Task: estimate the QSGW result for AlGa₂P₂Sb (space group Cm, #8) (+2% (100) biaxial strain).
Answer: calculated smallest direct gap 1.827 eV

Q: What does HSE12s give for Cu₇Ge (space group Fm3̄m, #225) (remark: doubtful: the k-mesh, or the interpolation on it, may be too coarse)?
A: The density of states within about 0.2 eV of the Fermi level is 0.233 states/eV per atom.